Calculated properties

formula & symmetry & system & functional & remark & result \\
\hline
dissociation of adsorbed NbCl$_{5}$ into NbCl$_{4}$* and Cl* on Si-terminated NbSi$_{2}$(10$\bar{1}$2) bearing 3.3 N(CH$_{3}$)$_{2}$ per nm² & - & 1.53 nm² cell & harmonic transition-state theory on rev-vdW-DF2 & this method missed its lab check on clean surfaces' barriers; the saddle has no imaginary mode on a rigid slab; the surface itself rearranges; the layer rearranges into a higher form than its reference, and a lower one may exist; the search may have missed a lower arrangement of the layer; may be too fast, as any rise to the separated fragments isn't counted & decadic logarithm of the reactive sticking coefficient at 300 °C in the absence of blocking by the layer 0.0 \\
solid Bi(C9H18NSe2)3 (C9H18NSe2 has SMILES CCCCN(CCCC)C(=[Se])[Se-]) & - & molecular crystal, space group P-1, 4 formula units per primitive cell, an ordered model of a disordered crystal & PBE0-D4//rev-vdW-DF2 & the same calculation in rev-vdW-DF2 missed its lab check on differences between like compounds & energy of sublimation in the static-lattice approximation 251.3 kJ/mol; sublimation enthalpy at 298 K, estimated as the static lattice energy magnitude minus 2RT 246.4 kJ/mol; van der Waals (D4) contribution to the static-lattice sublimation energy 271.5 kJ/mol \\
bare Ir(111) & - & band of the symmetric Ir-Si stretch of Si bonded to two C and two Ir (mixed with the skeletal bend at Si bonded to two C and two Ir; one mode per cell) at the reacting site after the step SiMe3* → SiMe2* + Me* (earlier: SiMe3(NMe2) dissociates at its bond to NMe2), 1.0 nm² cell & r2SCAN+rVV10 & not checked against measurements; the product may have lower forms & absolute IR intensity A per cell (E-field perpendicular to the surface) 3.1 km/mol \\
bare InP(110) surface with no adsorbates & - & gain peak (mostly the umbrella of CH3 bonded to Si; the lower in wavenumber of 2 such) in the infrared difference spectrum (after less before, reacting groups only, field normal to the surface, 20 cm-1 line width) of the step SiMe3(NMe2) → SiMe3* + NMe2*, 1.5 nm² cell & r2SCAN+rVV10 & the product may have lower forms & ω$_{harm}$ 1233 1/cm \\
hydroxylated monoclinic ZrO2(001), with 7.5 bridging OH per nm² & - & reaction O-TiCl3* + H2O → O-TiCl2(OH)* + HCl (co-reactant's ligand exchange; following O-H* + TiCl4 → O-TiCl3* + HCl; the grafted Ti is bonded to two O and one OH of the surface), 1.07 nm² cell & transition-state theory on r2SCAN+rVV10 & this method missed its lab check on barriers; a lower path may exist; the barrier may be largely the molecule's release from another site & log_10 r for barrier crossing from the gas phase (r in s⁻¹ per unoccupied site, p = 1 Torr, T = 300 °C) -2.8; log_10 r for barrier crossing from the gas phase (r in s⁻¹ per unoccupied site, p = 1 Torr, T = 400 °C) -2.2; lg(k/s⁻¹) for passage over the barrier from the adsorbed state at 100 °C -9.9; lg(k/s⁻¹) for passage over the barrier from the adsorbed state at 200 °C -5.2; lg(k/s⁻¹) for passage over the barrier from the adsorbed state at 300 °C -2.1; lg(k/s⁻¹) for passage over the barrier from the adsorbed state at 400 °C 0.0 \\
gaseous Fe(C6H6)(C4H6)⁻ & - & doublet, anion of: (benzene)(butadiene)iron & ωB97X-D3(BJ) & the ion is at best metastable & net Hirshfeld charge on the Fe atom 0.09 e; Hirshfeld charge on the benzene ligand -0.57 e; Hirshfeld charge on the butadiene ligand -0.53 e; integrated spin density on the Fe atom (Hirshfeld partitioning) 1.19; Hirshfeld spin population on the benzene ligand -0.10; Hirshfeld spin population on the butadiene ligand -0.09 \\
the aqueous cleavage of the Ti-N bond of TiF3-NH2 (a cluster model of the oxidised surface of a nitride of Ti) by acid hydrolysis with H3O⁺ & - & 3 further explicit waters, etchant at 1 mol/L, hydrolysis & PBE0-D3(BJ)/SMD//B3LYP-D4 & this method missed its lab check; includes the metal's uptake of water; the metal may hold too few waters & ΔG of the reactant complex vs. separated reactants (25 °C) -80.8 kJ/mol; ΔG(separated reactants → TS) at 25 °C for Ti–N rupture -9.9 kJ/mol; Gibbs free energy of the product complex relative to the separated reactants at 25 °C -109.8 kJ/mol \\
reaction AlI3* → AlI2* + I* on Al-terminated γ-TiAl(110) precovered with 8.8 CH3 per nm² & - & 1.37 nm² cell & rev-vdW-DF2 & this method missed its lab check on clean surfaces' barriers; the layer has a lower arrangement that the search missed; the barrier may be too high, as the path starts above the reactants' lowest state; the saddle has no imaginary mode on a rigid slab; the surface itself rearranges; the search may have missed a lower arrangement of the layer; may include a further rebuilding of the surface; the layer is metastable; the clean surface's value is doubtful & TS energy shift, covered minus clean surface, gas-referenced 2.00 eV \\
tetragonal TaAl$_{3}$ & I4/mmm & D022 structure, in hydrostatic tension & r2SCAN & - & dilatation (V − V$_{0}$)/V$_{0}$ at mean linear strain ε$_{m}$ = 0.8% 2.4 %; dilatation (V − V$_{0}$)/V$_{0}$ at mean linear strain ε$_{m}$ = 2% 6.1 %; dilatation (V − V$_{0}$)/V$_{0}$ at mean linear strain ε$_{m}$ = 4% 12.5 %; dilatation (V − V$_{0}$)/V$_{0}$ at mean linear strain ε$_{m}$ = 6% 19.1 %; dilatation (V − V$_{0}$)/V$_{0}$ at mean linear strain ε$_{m}$ = 8% 26.0 %; dilatation (V − V$_{0}$)/V$_{0}$ at mean linear strain ε$_{m}$ = 10% 33.1 % \\
luzonite-type Ga$_{3}$AlAs$_{4}$ & - & Au atom occupying a Ga lattice site, an ordered alloy & G0W0 from r2SCAN + r2SCAN relaxation energies & spin-orbit coupling matters here, and is left out; less sure for a partly filled d or f shell; not converged with the cell's size; not checked against measurements & transition level ε(-1/-2) measured from the VBM 0.89 eV \\
a-Ga$_{2}$O$_{3}$ & - & Ga atom (bonded to 4 O at 1.84 to 1.96 Å), defect-free, quenched sample 5 & LAK on r2SCAN geometries & such values missed their lab check; a learned potential made the glass & ⁷¹Ga NMR quadrupolar coupling parameter C_Q 16.4 MHz \\
aminated m-HfO$_{2}$(001) bearing 3.8 μ-NH$_{2}$ and 3.8 μ-OH per nm² & - & recoil ejection of O from the surface, kick along the outward normal to the O atom, which has 3 O-Hf bonds to the surface and lies 2.63 Å below the highest atom, 1.06 nm² cell at 0 K, one trajectory after a recoil of 12.42 eV & r2SCAN molecular dynamics & - & height gained by the oxygen atom after 4.45 fs 0.54 Å; height gained by the oxygen atom after 9.15 fs 1.08 Å; height gained by the oxygen atom after 13.42 fs 1.52 Å; height gained by the oxygen atom after 19.33 fs 2.05 Å; height gained by the oxygen atom after 26.44 fs 2.58 Å; height gained by the oxygen atom after 33.15 fs 3.03 Å \\
In in place of one N atom in the top plane of the N-terminated ε-TaN(10-11) surface & - & In relaxes off the site & RPBE on rescaled rev-vdW-DF2 geometries & the same calculation in rev-vdW-DF2 missed its lab check on pure metals; metastable, as the impurity lies lower away from the site; reference state: metastable, as a structure with a displaced host atom lies over 1 eV lower & E$_{segr}$ from a like site at 4.8 Å depth to this site (negative if exothermic) -8.66 eV \\
NiAl & Pm-3m & randomly placed interstitial C atoms, 11.8 per 100 lattice sites, begun on the site that a DFT search chose & r2SCAN on PBEsol geometries & the interstitials may not be on their most stable site; many interstitials left their starting site; many defects may have changed form on relaxing; a cell changed shape, which a film might not allow; not fully relaxed & energy change per interstitial atom on starting instead at the ML-potential-chosen site 0.00 eV \\
gaseous WI2 & - & name: tungsten diiodide & G0W0@ωB97X-D3(BJ)//ωB97X-D3(BJ) & not checked against measurements & ionization energy of occupied level 13, counted from the highest, degenerate levels grouped 20.9 eV \\
clean C(100)-(2×1) surface of diamond, with symmetric dimers, after uptake of 19.8 Cl atoms/nm² & - & reaction 1/2 Cl2(g) → Cl(surface), 1.01 nm² cell & r2SCAN+rVV10 & this method missed its lab check on metals; a rebuilt layer, which a real surface needn't reach; r2SCAN+rVV10's magnetism here may be an artefact & mean reaction energy between zero coverage and this coverage -0.79 eV; mean differential reaction energy over the coverage step from 15.8 per nm² to this coverage 0.31 eV \\